Computed values

Formula & Space group & Method & Result \\
\hline
Li$_{3}$NbTe$_{4}$ & P$\bar{4}$3m & r2SCAN meta-GGA & K$_{0}$ 8 GPa \\
CoCO3 & R-3c & r2SCAN meta-GGA & largest altermagnetic splitting between spin-up and spin-down bands 0.13 eV; E(lowest non-altermagnetic order) − E(lowest altermagnetic order) 4.5 meV per magnetic atom \\
AlBGaN$_{3}$ & P1 & r2SCAN meta-GGA & net magnetic moment μ 0.00 Bohr magnetons per atom \\
Al$_{12}$Nb & Im$\bar{3}$ & PBEsol+DMFT at 600 K with a fixed double counting & minimum of the magnetic-ion character at the VBM and at the CBM (DMFT, 0 if gapless or if the gap is set by a wide band) 0.00 % \\
Cu$_{2}$O$_{4}$Ti & C2/m & r2SCAN+U & net magnetic moment μ 0.00 Bohr magnetons per atom \\
Ga$_{8}$Mn$_{2}$Pd & P4/mmm & r2SCAN meta-GGA & shear modulus of elasticity 53 GPa; Young's modulus E 132 GPa \\
Cs$_{5}$Ge$_{2}$S$_{6}$Te & P2$_{1}$/c & r2SCAN meta-GGA & shear modulus of elasticity 6 GPa; Young's modulus E 16 GPa \\
DyNiO$_{4}$Pt & P$\bar{1}$ & r2SCAN+U & volumetric mass density 10.11 g/cm^3; energy relative to the most stable decomposition products 107 meV atom⁻¹; total DOS at the Fermi energy 0.09 per eV per atom \\